DFT results

DFT (r2SCAN) predicts that tetragonal YB2C2 (P4/mbm, tetragonal) has a formation energy per atom of -0.54 eV atom⁻¹.
DFT (r2SCAN) gives trigonal NH4NaLi2Lu3Be2F17 (P31c, trigonal) a formation energy per atom of -3.23 eV atom⁻¹.
DFT (r2SCAN) gives Zr2W3Al (P63/mmc) a formation energy per atom of -0.19 eV atom⁻¹.
DFT (r2SCAN) gives orthorhombic SrZnO2 (Pnma, orthorhombic) a formation energy per atom of -2.32 eV atom⁻¹.
DFT (r2SCAN) predicts that NaY13Mg4Zr2Os2Rh18 (P4/mmm) has a formation energy per atom of -0.67 eV atom⁻¹.
DFT (r2SCAN) gives tetragonal LaMg2Si2 (P4/mmm, tetragonal) a formation energy per atom of -0.53 eV atom⁻¹.
DFT (r2SCAN) predicts that trigonal Cs3ScNb2O8 (P-3m1, trigonal) has a formation energy per atom of -2.80 eV atom⁻¹.
r2SCAN+rVV10 gives cubic PaSb (Pm-3m, cubic) a formation energy per atom of -0.57 eV atom⁻¹.
DFT (r2SCAN) gives Co3Si6H (R-3m) a formation energy per atom of -0.25 eV atom⁻¹.
DFT (r2SCAN) gives NdPtSi (I41md) a formation energy per atom of -1.24 eV atom⁻¹.
DFT (r2SCAN) gives tetragonal BeZn2P2 (I-42d, tetragonal) a formation energy per atom of -0.24 eV atom⁻¹.
DFT (r2SCAN) predicts that tetragonal CaSc6Bi3 (P4mm, tetragonal) has a formation energy per atom of -0.47 eV atom⁻¹.